Re diffusion along the coincidence interface of Mo(001) with TiN(001), matched at 8:9 surface cells, rotated by 45°, TiN strained by -0.7% and -0.7% / DFT (PBEsol) (remark: the same calculation in r2SCAN missed its lab check; an idealized interface) / migration barrier of the pair of substitutional Re and a vacancy on Mo sites (along [010]): 2.22 eV / migration barrier of the pair of substitutional Re and a vacancy on Mo sites (along [-100]): 2.22 eV / migration barrier of the Re interstitial or interstitialcy (along [010]): 2.29 eV / migration barrier of the Re interstitial or interstitialcy (along [-100]): 2.29 eV